Computed values

Compound & Symmetry & Case & Functional & Remark & Result \\
\hline
Pb5CdS6 & C2/m & - & SCAN & doubtful: it includes the strain energy of another functional's geometry & heat of formation -0.6 eV/atom \\
Ge$_3$C & Imm2, no. 44 & - & HSE06 hybrid DFT & doubtful: it includes the strain energy of another functional's geometry & heat of formation 0.7 eV/atom \\
Au2AgZn4 & R-3m & (10-11) surface, 7.4 Å film & r2SCAN+SOC & doubtful: it includes the strain energy of another functional's geometry & surface energy γ 1.1 J/m^2 \\
CoCrAs2 & Pmn21 & - & MACE-MPA-0 (machine-learned potential) & without LO-TO splitting & highest Γ-point phonon frequency 273 cm^-1 \\
K$_{2}$NaCdF$_{6}$ & I4/m & neutral F vacancy (2-fold site), 30-atom cell & r2SCAN meta-GGA & - & mean radial displacement of the defect's first coordination shell (positive outward) 0.113 Å; largest atomic shift in the host crystal 0.243 Å \\
(001) Pd$_5$Se$_2$ surface & C2/c, no. 15 & 8.2 Å thick film & DFT (PBEsol) & - & WF 4.9 eV \\
Pd2CoCuO4 & P2/m & - & AM05 & doubtful: it includes the strain energy of another functional's geometry & enthalpy of mixing ΔH$_{mix}$ from the R-3m end members PdCoO$_2$ and PdCuO$_2$ -1.139 meV/atom \\
PbGeI$_4$ & C2/m, no. 12 & isolated sheet, 3L & r2SCAN meta-GGA & - & electron affinity 3.8 eV \\
(10-10) BiMg$_5$ surface & P-62m, no. 189 & 4.8 Å thick film & AM05 & - & WF 2.9 eV \\
(100) SnLa$_2$Se$_5$ surface & Pbam, no. 55 & 8.1 Å thick film & HISS+SOC & doubtful: this k-mesh is coarse for a metal & electron affinity 5.3 eV \\
InAlAu$_2$Ti$_2$ & Amm2, no. 38 & - & WC & doubtful: the average over energy may be far from the value at the Fermi level itself, and can even change the other way & density of states within about 0.4 eV of the Fermi energy 0.893 states/eV per atom \\
(11-20) ordered ScSe$_{0.5}$S$_{0.5}$ surface & R3m, no. 160 & 9.1 Å thick film & r2SCAN meta-GGA & - & density of states within about 0.2 eV of the Fermi energy 0.582 states/eV per atom \\